Calculated properties

RhSbS$_3$ (Pnma); r2SCAN shifted to the HSE06 gap; theoretical excess of the optical onset over the energy gap 0.63 eV; direct optical absorption onset E$_{onset}$ at 10 μm⁻¹ 2.04 eV; optical absorption coefficient for vertical transitions at a wavelength of 589 nm 16 per μm; photovoltaic efficiency limit of a 0.5 μm film from direct optical transitions 16.1 %
Ba$_3$CaRhO$_6$ (R-3c); r2SCAN shifted to the HSE06 gap; theoretical excess of the optical onset over the energy gap 0.14 eV; direct optical absorption onset E$_{onset}$ at 10 μm⁻¹ 1.75 eV; optical absorption coefficient for vertical transitions at a wavelength of 589 nm 1.2 per μm; photovoltaic efficiency limit of a 0.5 μm film from direct optical transitions 18.4 %
Ca$_2$Rh$_3$O$_8$ (C2/m); r2SCAN shifted to the HSE06 gap; theoretical excess of the optical onset over the energy gap 0.01 eV; direct optical absorption onset E$_{onset}$ at 10 μm⁻¹ 1.61 eV; optical absorption coefficient for vertical transitions at a wavelength of 589 nm 45 per μm; photovoltaic efficiency limit of a 0.5 μm film from direct optical transitions 30.5 %
0D caesium antimony iodide; r2SCAN+rVV10 shifted to the HSE06 gap; theoretical excess of the optical onset over the energy gap 0.37 eV; direct optical absorption onset E$_{onset}$ at 10 μm⁻¹ 3.06 eV; optical absorption coefficient for vertical transitions at a wavelength of 589 nm 0.00 per μm; photovoltaic efficiency limit of a 0.5 μm film from direct optical transitions 11.4 %
TiTaO$_4$ (Pc); r2SCAN+U shifted to the HSE06 gap; theoretical excess of the optical onset over the energy gap 0.23 eV; direct optical absorption onset E$_{onset}$ at 10 μm⁻¹ 2.76 eV; optical absorption coefficient for vertical transitions at a wavelength of 589 nm 0.00 per μm; photovoltaic efficiency limit of a 0.5 μm film from direct optical transitions 11.2 %
Gd6TcO12 (R-3); r2SCAN shifted to the HSE06 gap; theoretical excess of the optical onset over the energy gap 0.08 eV; direct optical absorption onset E$_{onset}$ at 10 μm⁻¹ 3.09 eV; optical absorption coefficient for vertical transitions at a wavelength of 589 nm 0.00 per μm; photovoltaic efficiency limit of a 0.5 μm film from direct optical transitions 14.8 %
RaSrPo$_2$ (R-3m); r2SCAN shifted to the HSE06 gap with spin–orbit coupling; theoretical excess of the optical onset over the energy gap 0.14 eV; direct optical absorption onset E$_{onset}$ at 10 μm⁻¹ 2.14 eV; optical absorption coefficient for vertical transitions at a wavelength of 589 nm 9.6 per μm; photovoltaic efficiency limit of a 0.5 μm film from direct optical transitions 27.4 %
Be$_5$Te$_3$Se$_2$ (I-4m2); r2SCAN shifted to the HSE06 gap with spin–orbit coupling; theoretical excess of the optical onset over the energy gap 1.38 eV; direct optical absorption onset E$_{onset}$ at 10 μm⁻¹ 4.52 eV; optical absorption coefficient for vertical transitions at a wavelength of 589 nm 0.00 per μm; photovoltaic efficiency limit of a 0.5 μm film from direct optical transitions 1.3 %
PbInBr2F (Pmmn); r2SCAN shifted to the HSE06 gap with spin–orbit coupling; theoretical excess of the optical onset over the energy gap 0.11 eV; direct optical absorption onset E$_{onset}$ at 10 μm⁻¹ 3.09 eV; optical absorption coefficient for vertical transitions at a wavelength of 589 nm 0.00 per μm; photovoltaic efficiency limit of a 0.5 μm film from direct optical transitions 8.2 %
Sr4PS2Cl (I4/mmm); r2SCAN+rVV10 shifted to the HSE06 gap; theoretical excess of the optical onset over the energy gap 0.08 eV; direct optical absorption onset E$_{onset}$ at 10 μm⁻¹ 2.87 eV; optical absorption coefficient for vertical transitions at a wavelength of 589 nm 1.6 per μm; photovoltaic efficiency limit of a 0.5 μm film from direct optical transitions 20.9 %
K$_2$DySbTe$_4$ (P2/m); r2SCAN+rVV10 shifted to the HSE06 gap (remark: 4f levels left out); theoretical excess of the optical onset over the energy gap 0.20 eV; direct optical absorption onset E$_{onset}$ at 10 μm⁻¹ 2.26 eV; optical absorption coefficient for vertical transitions at a wavelength of 589 nm 2.0 per μm; photovoltaic efficiency limit of a 0.5 μm film from direct optical transitions 21.8 %
LaMoO$_4$ (P4/nbm); r2SCAN+U shifted to the HSE06 gap; theoretical excess of the optical onset over the energy gap 2.06 eV; direct optical absorption onset E$_{onset}$ at 10 μm⁻¹ 4.08 eV; optical absorption coefficient for vertical transitions at a wavelength of 589 nm 0.22 per μm; photovoltaic efficiency limit of a 0.5 μm film from direct optical transitions 6.1 %
Bi3O2S3 (I4/mmm); r2SCAN+rVV10 shifted to the HSE06 gap; theoretical excess of the optical onset over the energy gap 0.55 eV; direct optical absorption onset E$_{onset}$ at 10 μm⁻¹ 1.88 eV; optical absorption coefficient for vertical transitions at a wavelength of 589 nm 18 per μm; photovoltaic efficiency limit of a 0.5 μm film from direct optical transitions 17.9 %
NaCuF$_5$ (C2/c); r2SCAN shifted to the HSE06 gap; theoretical excess of the optical onset over the energy gap 0.09 eV; direct optical absorption onset E$_{onset}$ at 10 μm⁻¹ 2.50 eV; optical absorption coefficient for vertical transitions at a wavelength of 589 nm 0.00 per μm; photovoltaic efficiency limit of a 0.5 μm film from direct optical transitions 12.0 %
Cu3NbTe2Se2 (Cmm2); r2SCAN+rVV10 shifted to the HSE06 gap; theoretical excess of the optical onset over the energy gap 0.75 eV; direct optical absorption onset E$_{onset}$ at 10 μm⁻¹ 2.54 eV; optical absorption coefficient for vertical transitions at a wavelength of 589 nm 0.00 per μm; photovoltaic efficiency limit of a 0.5 μm film from direct optical transitions 10.8 %
Ba$_2$HoInS$_5$ (Cmc2$_1$); r2SCAN+rVV10 shifted to the HSE06 gap (remark: 4f levels left out); theoretical excess of the optical onset over the energy gap 0.11 eV; direct optical absorption onset E$_{onset}$ at 10 μm⁻¹ 3.91 eV; optical absorption coefficient for vertical transitions at a wavelength of 589 nm 0.00 per μm; photovoltaic efficiency limit of a 0.5 μm film from direct optical transitions 6.4 %
USr₂Na₃Te₆ (C2/m); r2SCAN+rVV10 shifted to the HSE06 gap; theoretical excess of the optical onset over the energy gap 0.09 eV; direct optical absorption onset E$_{onset}$ at 10 μm⁻¹ 1.62 eV; optical absorption coefficient for vertical transitions at a wavelength of 589 nm 14 per μm; photovoltaic efficiency limit of a 0.5 μm film from direct optical transitions 29.9 %
CeP2Se6 (P42/m); r2SCAN+rVV10 shifted to the HSE06 gap; theoretical excess of the optical onset over the energy gap 0.03 eV; direct optical absorption onset E$_{onset}$ at 10 μm⁻¹ 1.56 eV; optical absorption coefficient for vertical transitions at a wavelength of 589 nm 22 per μm; photovoltaic efficiency limit of a 0.5 μm film from direct optical transitions 32.1 %
Ba2Ac2Mn4O11 (Cmmm); r2SCAN+U shifted to the HSE06 gap; theoretical excess of the optical onset over the energy gap 0.85 eV; direct optical absorption onset E$_{onset}$ at 10 μm⁻¹ 2.42 eV; optical absorption coefficient for vertical transitions at a wavelength of 589 nm 0.00 per μm; photovoltaic efficiency limit of a 0.5 μm film from direct optical transitions 8.7 %
Cu$_2$NiAsO$_6$ (C2/c); r2SCAN+U shifted to the HSE06 gap; theoretical excess of the optical onset over the energy gap 0.07 eV; direct optical absorption onset E$_{onset}$ at 10 μm⁻¹ 2.51 eV; optical absorption coefficient for vertical transitions at a wavelength of 589 nm 0.00 per μm; photovoltaic efficiency limit of a 0.5 μm film from direct optical transitions 13.1 %
InGeMoO6 (P42nm); r2SCAN+U shifted to the HSE06 gap; theoretical excess of the optical onset over the energy gap 0.34 eV; direct optical absorption onset E$_{onset}$ at 10 μm⁻¹ 3.31 eV; optical absorption coefficient for vertical transitions at a wavelength of 589 nm 0.00 per μm; photovoltaic efficiency limit of a 0.5 μm film from direct optical transitions 8.5 %
Ca$_2$TaVO$_6$ (P-1); r2SCAN+U shifted to the HSE06 gap; theoretical excess of the optical onset over the energy gap 1.84 eV; direct optical absorption onset E$_{onset}$ at 10 μm⁻¹ 4.38 eV; optical absorption coefficient for vertical transitions at a wavelength of 589 nm 0.00 per μm; photovoltaic efficiency limit of a 0.5 μm film from direct optical transitions 3.9 %
Cs$_2$GaSb$_2$ (Pnma); r2SCAN+rVV10 shifted to the HSE06 gap; theoretical excess of the optical onset over the energy gap 0.02 eV; direct optical absorption onset E$_{onset}$ at 10 μm⁻¹ 1.92 eV; optical absorption coefficient for vertical transitions at a wavelength of 589 nm 11 per μm; photovoltaic efficiency limit of a 0.5 μm film from direct optical transitions 30.7 %
Ca$_8$AuSb$_5$ (I-4); r2SCAN+rVV10 shifted to the HSE06 gap; theoretical excess of the optical onset over the energy gap 0.27 eV; direct optical absorption onset E$_{onset}$ at 10 μm⁻¹ 1.64 eV; optical absorption coefficient for vertical transitions at a wavelength of 589 nm 32 per μm; photovoltaic efficiency limit of a 0.5 μm film from direct optical transitions 24.8 %